Simulation summary

With PET-OMat-S (machine-learned potential), we obtain for orthorhombic Pd11PtAl4 intermetallic (space group No. 38) an arithmetic mean of the Voigt and Reuss shear moduli of 56.66 GPa, a Young's modulus E in the Hill approximation of 152.2 GPa, a highest zone-center phonon frequency of the computed cell of 294.2 cm^-1, a mixing enthalpy with respect to P4/mbm Pt3Al and P4/mbm Pd3Al of -4.192 meV atom⁻¹, a polycrystalline Poisson's ratio ν (Hill average) of 0.343 and a longitudinal wave velocity of the polycrystalline aggregate of 4.810 km/s.
With MACE-MPA-0 (machine-learned potential), we obtain for orthorhombic Y2Ni2Ga intermetallic (space group No. 71) an enthalpy of formation of -0.6 eV per atom.
Calculations on a neutral Ga vacancy (site 1 of 4) in Ga4Al4P7As (space group R3m) (48-atom cell, from the pure elements) with r2SCAN-L (remark: doubtful: it includes the strain energy of another functional's geometry) yield a formation energy E_f of 4.5 eV.
With r²SCAN, we obtain for orthorhombic Au3SbBi2 (space group No. 63) a density of states N(E) averaged over approximately EF ± 0.4 eV of 0.412 states/eV per atom.
With r²SCAN, we obtain for a (10-11)-oriented surface of hexagonal HfV6Sn6 intermetallic (space group No. 191) (4.1 Å thick layer) a surface energy σ of 1.4 J m-2.
With MACE-MPA-0 (machine-learned potential), we obtain for cubic SnCa12Si3O4 (space group No. 229) an arithmetic mean of the Voigt and Reuss shear moduli of 37.98 GPa, a Young's modulus E in the Hill approximation of 92.76 GPa, a highest zone-center phonon frequency of the computed cell of 343.4 cm^-1, a polycrystalline Poisson's ratio ν (Hill average) of 0.221, a longitudinal wave velocity of the polycrystalline aggregate of 6.138 km/s and a polycrystalline transverse sound velocity of 3.673 km/s.
Calculations on a free-standing 2D crystal of monoclinic ScGe2Sb3Te8 (space group No. 8) (2-layer-thick film) with r²SCAN (remark: doubtful) yield a work function of 4.5 eV.
With r²SCAN, we obtain for monoclinic H4CoO2Br2 (space group No. 12) a maximum local spin moment of 2.628 Bohr magnetons.
Calculations on a substitutional Mn impurity at the Co site (MnCo) (site 3 of 4) in tetragonal CoFe intermetallic (space group No. 99) (1 in every 16 substituted) with GGA-PBEsol yield a density of states N(E) averaged over approximately EF ± 0.4 eV of 0.866 states/eV per atom, a spin polarization around the Fermi energy of -38.70 %, a total spin moment ms of the cell of 70.24 Bohr magnetons and a maximum local spin moment of 2.703 Bohr magnetons.
Calculations on a (110)-oriented surface of tetragonal MoRh intermetallic (space group No. 123) (11.5 Å thick layer) with HSE (remark: doubtful: it includes the strain energy of another functional's geometry) yield a surface energy σ of 3.1 J m-2.
With GGA-PBEsol, we obtain for a substitutional Si impurity at the Ga site (SiGa) in hexagonal Au2Ga2Sn intermetallic (space group No. 194) (1 in every 12 substituted) a density of states N(E) averaged over approximately EF ± 0.4 eV of 0.320 states/eV per atom.
Calculations on the (110) surface of MgZrNi2Bi2 (space group I-42d) (8.7 Å film) with HSE12s yield a CBM depth below vacuum of 3.7 eV.
Calculations on rhombohedral Co2Se3 (cobalt selenide) (space group No. 167) with HSE yield a density of states N(E) averaged over approximately EF ± 0.4 eV of 0.232 states/eV per atom.
Calculations on hexagonal Hf2N2Se (space group No. 194) with MS-PBEl yield a calculated band gap Eg of 0.8 eV.
Calculations on triclinic ZrZn2Al5 intermetallic (space group No. 2) with GGA-PBEsol yield a density of states N(E) averaged over approximately EF ± 0.4 eV of 0.329 states/eV per atom.
Calculations on Y2Co12P7 (space group P-6) with r²SCAN yield a density of states N(E) averaged over approximately EF ± 0.4 eV of 0.426 states/eV per atom, a spin polarization around the Fermi energy of 12.04 % and a maximum local spin moment of 1.445 Bohr magnetons.
With GGA-PBEsol, we obtain for a (110) slab of DyS (dysprosium sulfide) (thickness ≈ 8 Å, Y substituted for the outermost Dy) a magnetic moment of 1.0 μB per atom.
With HSE, we obtain for the tetragonal CuCs2BrCl6(100) surface (space group No. 139) (11.2 Å thick layer) a calculated band gap Eg of 1.5 eV.
Calculations on a neutral Zn vacancy (next to 3 S and 1 Se) in Cd2Zn3S2Se3 (space group Cm) (30-atom cell) with r2SCAN+D3(BJ)-ATM (remark: doubtful: the moment doesn't fit the electron count, so bands are partly filled on this k-mesh) yield a total spin moment ms of the cell of 0.875 Bohr magnetons and a maximum local spin moment of 0.146 Bohr magnetons.
With HSE, we obtain for tetragonal AgBaSeF (space group No. 129) a calculated band gap Eg of 2.2 eV.
Calculations on rhombohedral LaSAt (space group No. 166) with B3PW91 yield a calculated largest energy gap near the Fermi level of 3.553 eV and a calculated E_gap (HOMO-LUMO) of 3.553 eV.
With rVV10, we obtain for a substitutional I impurity at the Te site (ITe) (site 1 of 6) in monoclinic In3SbTe6 (space group No. 11) (1 in every 24 substituted) a ΔE_sub of -0.3 eV.
Calculations on the orthorhombic InGeI3(110) surface (space group No. 63) (8.3 Å thick layer) with HSE yield a calculated band gap Eg of 2.7 eV.
Calculations on the tetragonal Ti3HfC2N2(110) surface (space group No. 99) (8.7 Å thick layer) with r²SCAN yield a work function of 3.3 eV.